Calculated properties

Crystal  Symmetry  Functional  m<sub>e</sub>* [m_e]
PbMg<sub>4</sub>Te<sub>2</sub>SSe<sub>2</sub>  Cm, #8  SOGGA  0.40
HfSn<sub>2</sub>GeO<sub>8</sub>  Cmm2, #35  r2SCAN meta-GGA  0.29
ordered Sc<sub>0.5</sub>In<sub>0.5</sub>YN<sub>2</sub>  C2/m, #12  HLE17  0.44
CaCu<sub>2</sub>Se<sub>2</sub>  P-3m1, #164  HSE06 hybrid DFT  0.15